Calculated properties

| crystal | symmetry | method | remark | result |
|---|---|---|---|---|
| DyFe₂Al | P3̄m1 | r2SCAN | 4f moments left out | maximum atomic magnetic moment μ$_{max}$ 2.68 μB; μ_0M_s 0.75 T; abs(P(E$_{F}$)) 19 %; magnetic energy difference ΔE = E$_{other}$ − E$_{FM}$ (lowest-energy other order) 13 meV per magnetic atom |
| Dy$_{6}$NpO$_{12}$ | R-3, No. 148 | r2SCAN | 4f moments left out; the magnetic order is undecided | maximum atomic magnetic moment μ$_{max}$ 1.02 μB; μ_0M_s 0.04 T; magnetic energy difference ΔE = E$_{other}$ − E$_{FM}$ (lowest-energy other order) 0.0 meV per magnetic atom |
| Sr$_{2}$FeAl$_{3}$O$_{8}$ | P2$_{1}$, No. 4 | r2SCAN+U | the magnetic order is undecided | maximum atomic magnetic moment μ$_{max}$ 3.77 μB; μ_0M_s 0.00 T; magnetic energy difference ΔE = E$_{other}$ − E$_{FM}$ (lowest-energy other order) 0.0 meV per magnetic atom |
| ScTi$_{2}$Al$_{5}$ | P4/mmm, No. 123 | r2SCAN | - | maximum atomic magnetic moment μ$_{max}$ 0.61 μB; μ_0M_s 0.00 T; abs(P(E$_{F}$)) 0.00 %; magnetic energy difference ΔE = E$_{other}$ − E$_{FM}$ (lowest-energy other order) -13 meV per magnetic atom |
| Ag6(PF6)F6 | R-3 | r2SCAN | the magnetic order is undecided | maximum atomic magnetic moment μ$_{max}$ 0.11 μB; μ_0M_s 0.04 T; abs(P(E$_{F}$)) 93 % |
| TiCo6Ni | Fm-3m | r2SCAN | - | maximum atomic magnetic moment μ$_{max}$ 1.70 μB; μ_0M_s 1.24 T; abs(P(E$_{F}$)) 78 % |
| Ti$_{3}$Ge | I-4, No. 82 | r2SCAN | the magnetic order is undecided | maximum atomic magnetic moment μ$_{max}$ 0.39 μB; μ_0M_s 0.00 T; abs(P(E$_{F}$)) 0.00 %; magnetic energy difference ΔE = E$_{other}$ − E$_{FM}$ (lowest-energy other order) -3 meV per magnetic atom |
| CoTa$_{6}$C$_{3}$S$_{6}$ | C2/m, No. 12 | r2SCAN | - | maximum atomic magnetic moment μ$_{max}$ 1.79 μB; μ_0M_s 0.00 T; abs(P(E$_{F}$)) 0.00 %; magnetic energy difference ΔE = E$_{other}$ − E$_{FM}$ (lowest-energy other order) -6 meV per magnetic atom |
| MgV$_{2}$O$_{5}$ | Cmcm, No. 63 | r2SCAN+U+rVV10 | - | maximum atomic magnetic moment μ$_{max}$ 0.70 μB; μ_0M_s 0.00 T; magnetic energy difference ΔE = E$_{other}$ − E$_{FM}$ (lowest-energy other order) -3 meV per magnetic atom |
| Fe$_{3}$Pd$_{4}$ | C2/m, No. 12 | r2SCAN | - | maximum atomic magnetic moment μ$_{max}$ 3.29 μB; μ_0M_s 1.26 T; abs(P(E$_{F}$)) 55 %; magnetic energy difference ΔE = E$_{other}$ − E$_{FM}$ (lowest-energy other order) 20 meV per magnetic atom |
| MnZn2Ga | P4/mmm | r2SCAN | the magnetic order is undecided | maximum atomic magnetic moment μ$_{max}$ 3.42 μB; μ_0M_s 0.65 T; abs(P(E$_{F}$)) 14 %; magnetic energy difference ΔE = E$_{other}$ − E$_{FM}$ (lowest-energy other order) 3 meV per magnetic atom |
| 6H-perovskite Ba$_{3}$TmRu$_{2}$O$_{9}$ | - | r2SCAN | 4f moments left out | maximum atomic magnetic moment μ$_{max}$ 1.36 μB; μ_0M_s 0.00 T; magnetic energy difference ΔE = E$_{other}$ − E$_{FM}$ (lowest-energy other order) -20 meV per magnetic atom |
| V$_{7}$O$_{13}$ | P-1, No. 2 | r2SCAN+U | - | maximum atomic magnetic moment μ$_{max}$ 1.35 μB; μ_0M_s 0.52 T; abs(P(E$_{F}$)) 100 %; magnetic energy difference ΔE = E$_{other}$ − E$_{FM}$ (lowest-energy other order) 5 meV per magnetic atom |
| Co2Ni | Pnma | r2SCAN | - | maximum atomic magnetic moment μ$_{max}$ 2.01 μB; μ_0M_s 1.59 T; abs(P(E$_{F}$)) 68 %; magnetic energy difference ΔE = E$_{other}$ − E$_{FM}$ (lowest-energy other order) 162 meV per magnetic atom |
| Ni2TiO4 | Cmmm | r2SCAN | - | maximum atomic magnetic moment μ$_{max}$ 1.58 μB; μ_0M_s 0.00 T; magnetic energy difference ΔE = E$_{other}$ − E$_{FM}$ (lowest-energy other order) -151 meV per magnetic atom |
| Ti$_{3}$Nb$_{3}$Sn$_{2}$ | R32, No. 155 | r2SCAN | - | maximum atomic magnetic moment μ$_{max}$ 0.34 μB; μ_0M_s 0.14 T; abs(P(E$_{F}$)) 9 %; magnetic energy difference ΔE = E$_{other}$ − E$_{FM}$ (lowest-energy other order) 5 meV per magnetic atom |
| Co$_{3}$Ga | P6$_{3}$/mmc, No. 194 | r2SCAN | - | maximum atomic magnetic moment μ$_{max}$ 1.77 μB; μ_0M_s 1.27 T; abs(P(E$_{F}$)) 73 % |
| TlMn$_{2}$S$_{4}$ | P2/m, No. 10 | HSEsol | the magnetic order is undecided | maximum atomic magnetic moment μ$_{max}$ 3.77 μB; μ_0M_s 0.52 T; magnetic energy difference ΔE = E$_{other}$ − E$_{FM}$ (lowest-energy other order) 53 meV per magnetic atom |
| Ni$_{11}$NbO$_{8}$(BO$_{3}$)$_{4}$ | Pm, No. 6 | r2SCAN+U | the magnetic order is undecided | maximum atomic magnetic moment μ$_{max}$ 1.71 μB; μ_0M_s 0.32 T; abs(P(E$_{F}$)) 49 %; magnetic energy difference ΔE = E$_{other}$ − E$_{FM}$ (lowest-energy other order) -11 meV per magnetic atom |
| Sc$_{5}$Ga$_{2}$Bi$_{2}$ | Cmce, No. 64 | r2SCAN+rVV10 | the magnetic order is undecided | maximum atomic magnetic moment μ$_{max}$ 0.19 μB; μ_0M_s 0.05 T; abs(P(E$_{F}$)) 29 % |
| Y$_{10}$In$_{3}$Bi$_{3}$ | P-62m, No. 189 | r2SCAN+rVV10 | the magnetic order is undecided | maximum atomic magnetic moment μ$_{max}$ 0.10 μB; μ_0M_s 0.03 T; abs(P(E$_{F}$)) 11 %; magnetic energy difference ΔE = E$_{other}$ − E$_{FM}$ (lowest-energy other order) 0.0 meV per magnetic atom |
| TbScTe | P4/nmm | r2SCAN+rVV10 | 4f moments left out; the magnetic order is undecided | maximum atomic magnetic moment μ$_{max}$ 0.47 μB; μ_0M_s 0.00 T; abs(P(E$_{F}$)) 0.00 %; magnetic energy difference ΔE = E$_{other}$ − E$_{FM}$ (lowest-energy other order) -2 meV per magnetic atom |
| ZrCoGe$_{2}$ | P4/nmm, No. 129 | r2SCAN+rVV10 | - | maximum atomic magnetic moment μ$_{max}$ 0.86 μB; μ_0M_s 0.00 T; abs(P(E$_{F}$)) 0.00 %; magnetic energy difference ΔE = E$_{other}$ − E$_{FM}$ (lowest-energy other order) -9 meV per magnetic atom |
| Fe$_{2}$Co$_{3}$Ga | P-3m1, No. 164 | PBEsol | - | maximum atomic magnetic moment μ$_{max}$ 2.77 μB; μ_0M_s 1.68 T; abs(P(E$_{F}$)) 11 %; magnetic energy difference ΔE = E$_{other}$ − E$_{FM}$ (lowest-energy other order) 85 meV per magnetic atom |
| MnGe(P$_{2}$O$_{7}$)$_{2}$ | P1, No. 1 | r2SCAN+U | - | maximum atomic magnetic moment μ$_{max}$ 2.57 μB; μ_0M_s 0.00 T; magnetic energy difference ΔE = E$_{other}$ − E$_{FM}$ (lowest-energy other order) -1 meV per magnetic atom |
| Sr$_{3}$HgN | Pm-3m, No. 221 | r2SCAN | - | maximum atomic magnetic moment μ$_{max}$ 0.49 μB; μ_0M_s 0.00 T; abs(P(E$_{F}$)) 0.00 %; magnetic energy difference ΔE = E$_{other}$ − E$_{FM}$ (lowest-energy other order) -123 meV per magnetic atom |
| PbAu$_{3}$O$_{6}$ | C2/m, No. 12 | r2SCAN | the magnetic order is undecided | maximum atomic magnetic moment μ$_{max}$ 0.10 μB; μ_0M_s 0.06 T; magnetic energy difference ΔE = E$_{other}$ − E$_{FM}$ (lowest-energy other order) 2 meV per magnetic atom |
| Mn$_{5}$Co | Cmmm, No. 65 | r2SCAN | - | maximum atomic magnetic moment μ$_{max}$ 3.62 μB; μ_0M_s 0.00 T; abs(P(E$_{F}$)) 0.00 % |
| CaFe$_{6}$Ga$_{6}$ | Immm, No. 71 | r2SCAN | the magnetic order is undecided | maximum atomic magnetic moment μ$_{max}$ 2.51 μB; μ_0M_s 0.00 T; abs(P(E$_{F}$)) 0.00 %; magnetic energy difference ΔE = E$_{other}$ − E$_{FM}$ (lowest-energy other order) 0.0 meV per magnetic atom |
| KCoO$_{2}$ | P4/nmm, No. 129 | r2SCAN | the magnetic order is undecided | maximum atomic magnetic moment μ$_{max}$ 2.61 μB; μ_0M_s 0.00 T |
| FeCoSi | Pnma | r2SCAN | - | maximum atomic magnetic moment μ$_{max}$ 2.61 μB; μ_0M_s 1.21 T; abs(P(E$_{F}$)) 46 %; magnetic energy difference ΔE = E$_{other}$ − E$_{FM}$ (lowest-energy other order) 41 meV per magnetic atom |
| CrP$_{3}$O$_{9}$ | Cc, No. 9 | r2SCAN+U | the magnetic order is undecided | maximum atomic magnetic moment μ$_{max}$ 2.43 μB; μ_0M_s 0.22 T; magnetic energy difference ΔE = E$_{other}$ − E$_{FM}$ (lowest-energy other order) -1 meV per magnetic atom |